[r2SCAN] FeCo₃Al₂ (space group P4/mmm, No. 123): atomic volume = 11.4 A^3/atom
[r2SCAN+rVV10 with HSE06 band edges] CrN(100) grown on CaZrO₃(010): valence band step from CaZrO₃ to CrN = 2.71 eV, conduction band step from CaZrO₃ to CrN = -1.31 eV
[r2SCAN+rVV10 with HSE06 band edges] Ir₂P(110) on a La₂Hf₂O₇(110) substrate (remark: this method failed a lab check: a barrier's change between two metals on one substrate): φ_Bn = 2.52 eV, φ_Bp = 3.38 eV
[r2SCAN+rVV10] MgAl₂O₄(111) covered by tetragonal MoO₂(101): shortest distance across the interface = 1.73 Å, interface dipole Δ = 1.88 eV
[r2SCAN+rVV10 with HSE06 band edges] Ta₅N₆(0001) on a trigonal La₂O₃(0001) substrate (remark: this method failed a lab check: a barrier's change between two metals on one substrate): φ_Bn = 1.07 eV, φ_Bp = 4.21 eV
[r2SCAN+rVV10 with HSE06 band edges] SrGeTeO₆(11-22) grown on Mg₂Si(111): valence band step from Mg₂Si to SrGeTeO₆ = -3.86 eV, conduction band step from Mg₂Si to SrGeTeO₆ = 0.846 eV
[r2SCAN+rVV10] Ba₂OTe(001) covered by Zr(10-10): shortest distance across the interface = 2.99 Å, interface dipole Δ = 1.73 eV
[r2SCAN+rVV10] CrB₄(101) covered by Pt(100): work of separation = 4.49 J/m2, shortest distance across the interface = 2.08 Å, work function of Pt minus that of CrB₄ = 0.511 eV